Computed values

Calculations on the (110) triclinic CsSnS3 surface (P-1) (14.4 Å film) with TASK yield an electron affinity (EA) of 2.71 eV.
Calculations on the (010) surface of Ag2Cr2SnS6 (C2/m) (10.7 Å film) with DFT-PBEsol yield a calculated band-gap energy of 0.22 eV.
With r2SCAN+D3(BJ), we obtain for the (100) tetragonal VOF surface (P41212) (9.2 Å film) a net magnetization of 0.67 Bohr magnetons per atom.
With TPSSh, we obtain for monoclinic In4Sb4SeS3 (Cm) (remark: doubtful: it includes the strain energy of another functional's geometry) an E_mix (ref. InSbSe and InSbS, both Pm) of -1.217 meV/atom.
Calculations on a neutral vacant ruthenium site (VRu) in monoclinic K2RuF2Cl4 (C2/m) (36-atom cell, from the pure elements) with DFT-r2SCAN yield a formation enthalpy of 7.88 eV.
With HSE06+D3(BJ), we obtain for tetragonal Ni5AlSe2 (I4/mmm) an electronic density of states near the Fermi level (within about 0.2 eV) of 0.318 states/eV per atom.
With DFT-PBEsol, we obtain for triclinic Li2TlMnBr6 (P-1) a bulk elastic modulus of 15 GPa.
Calculations on the (010) surface of K2CdO2 (Pbcn) (12.3 Å film) with DFT (LDA) yield an electron affinity (EA) of 2.21 eV.
Calculations on a neutral iron-on-iridium antisite defect (FeIr) (next to 2 Fe, 8 Ir and 2 Mo) in tetragonal MoFeIr6 (P4/mmm) (32-atom cell) with DFT-PBEsol (remark: not the ground state) yield an electronic density of states near the Fermi level (within about 0.4 eV) of 0.887 states/eV per atom, a near-EF spin polarization of -0.32 %, a net spin magnetisation per cell of 14.65 Bohr magnetons and a maximum site-projected spin moment of 2.816 Bohr magnetons.
Calculations on tetragonal Ni7As2Te (I4/mmm) with DFT (LDA) yield an electronic density of states near the Fermi level (within about 0.4 eV) of 0.745 states/eV per atom.
Calculations on a neutral vacant tin site (VSn) (next to 3 Ag, 3 Pd and 6 Sn) in trigonal PdAg5Sn2 (P3m1) (32-atom cell) with DFT-r2SCAN yield an electronic density of states near the Fermi level (within about 0.4 eV) of 0.338 states/eV per atom.
Calculations on triclinic Rb9BaCu2Sb4 (P1) (middle pair) with MS0 (remark: doubtful: the moment doesn't fit the electron count, so bands are partly filled on this k-mesh) yield a net spin magnetisation per cell of 1.222 Bohr magnetons and a maximum site-projected spin moment of 0.057 Bohr magnetons.
Calculations on a neutral vacant gold site (VAu) (site 1 of 4) in tetragonal Pt2PdAu9 (P4/mmm) (24-atom cell, from the pure elements) with DFT-PBEsol yield a formation enthalpy of 1.11 eV.
With DFT-HSE06, we obtain for the (10-10) hexagonal GaAl2As3 surface (P63mc) (3.5 Å film) an electron affinity (EA) of 3.08 eV.
With PET-OMat-S (machine-learned potential), we obtain for Mn substituting for Sn (next to 2 Ge and 2 Sn) in Sn2Ge3 (C2) (1 in 12) an energy of substitution of 1.46 eV.
With DFT-r2SCAN, we obtain for the (110) tetragonal SrSc4Ni5 surface (P4/mmm) (6.8 Å film) an E_vac − EF of 3.17 eV.